| Crystal | System | Method | Remark | Result |
|---|---|---|---|---|
| bare amorphous InGaZnO4 substrate | surface Zn atom (bonded to 3 O; 1.9 Å below the surface's top heavy atom; one of 2 alike) | PBEsol ΔSCF on r²SCAN+rVV10 geometries | its lab check passed, but had no case like this; one small patch, and a learned potential made the glass | zinc 2p3/2 core-electron binding energy shift (ΔCEBE) from the same level in the substrate 0.95 eV |
| hydroxyl-covered wurtzite-type ZnO(0001) bearing 5.6 bridge-bonded OH groups per square nanometer | Zn atom (in C2H5Zn; bonded to C, and to 2 O of the surface) of the adsorbed product of the step O-H* + ZnEt2 → O-ZnEt* + C2H6, adsorption density 0.92 nm⁻² | HSE06 ΔSCF on r²SCAN+rVV10 geometries | not checked against measurements; the slab has an unscreened polarization field; the product may have lower forms | core-level Zn 2p3/2 binding-energy shift (relative to Zn bonded to 2 C in gaseous ZnEt2) -3.54 eV |